DFT results

Al(CH3)3* dissociation to Al(CH3)2* and CH3* on Al–Co-terminated CoAl(110) with an adlayer of 14.3 Al atoms nm⁻², 0.91 nm² surface supercell | optB88-vdW//rev-vdW-DF2 (remark: the same calculation in rev-vdW-DF2 missed its lab check on clean surfaces' barriers; no saddle, as the path falls straight to the products; DFT didn't follow the whole path; the top lies below the separated reactants or products) | E_max of the proposed path vs. gas-phase reactant -1.41 eV